{"compound": "ordered Sc0.25In0.25Ga0.5N", "space_group": "P2/m", "system": "+3% uniaxial strain along [001], other dimensions held", "method": "r²SCAN", "mean distance to the closest neighbouring atom [angstrom]": 2.187, "minimum distance from N to its nearest neighbors [angstrom]": 2.139, "maximum distance from N to its first-shell neighbors [angstrom]": 2.325}